First-principles data

| crystal | space group | system | observed | method | remark | calculated E$_{gap}$ [eV] |
|---|---|---|---|---|---|---|
| Sn3PtS4Se2Te2 | P1 | - | - | LDA | - | 0.31 |
| alpha-B | - | - | B (β-B, R-3m): band gap 1.5 eV | PBEsol | - | 1.34 |
| tetragonal Ga$_2$Ge$_2$Lu | No. 139 | using the LaGa$_2$Ge$_2$ cell parameters | - | HSE06 | - | 0.00 |
| trigonal Al$_2$CaO$_8$Si$_2$ | No. 147 | - | - | HSE06 | - | 6.83 |
| monoclinic Ga$_2$In$_2$Se$_3$Te | No. 8 | +2% (100) biaxial strain | - | r2SCAN+D3(BJ) | - | 0.52 |
| AuAsTe4 | C2/m | +1.5% uniaxial strain along [100], other dimensions held | - | HSE06 | - | 0.00 |
| cubic GeIrV | No. 216 | - | - | CAM-B3LYP | - | 3.89 |
| tetragonal IrMgZn | No. 107 | - | - | HISS | - | 0.00 |
| orthorhombic AsIO$_2$Pb | No. 63 | - | - | HSE06 | - | 2.75 |
| monoclinic Ba$_2$BrCIN$_2$ | No. 8 | under an applied pressure of 3 GPa | - | PBE0 | - | 5.69 |
| rhombohedral Al$_4$As$_3$In$_3$P$_4$ | No. 160 | - | - | HSE06 | - | 1.34 |
| hexagonal AsBa$_3$Na$_3$Sb$_2$ | No. 189 | - | - | rVV10 | - | 0.60 |
| alpha-PtTi | - | uniaxial strain ∥ [001]: +4.5% | - | r2SCAN | - | 0.00 |
| KPbSb | P63mc | - | - | r2SCANh | - | 0.76 |
| tetragonal AuFRaSe | No. 129 | - | - | HSE06 | - | 1.08 |
| orthorhombic BiCsLi$_2$ | No. 59 | - | - | HSE06 | - | 0.87 |
| trigonal Ga$_5$InPSb$_5$ | No. 156 | - | - | HSE06 | - | 0.00 |
| tetragonal Ge$_2$HgPdY | No. 119 | - | - | HSE06 | - | 0.00 |
| triclinic Ag$_4$Cs$_3$KO$_4$ | No. 1 | - | - | GW (G0W0 from r2SCAN) | - | 2.83 |
| rock-salt CdS | Fm-3m | - | CdS (hexagonal, P63mc): band gap 2.42 eV | PBEsol+D3 | doubtful: the gap is so narrow that the bands may be crossed or inverted | 0.12 |
| hexagonal AlBa$_3$N$_3$ | No. 176 | - | - | optB86b-vdW | - | 0.27 |
| InAlTe3 | C2/m | - | - | HSE06+D3(BJ) | - | 0.48 |
| tetragonal F$_2$O | No. 141 | - | - | PBEsol+D3 | - | 2.25 |
| Sr2CN2I2 | C2/m | - | - | LDA | - | 3.56 |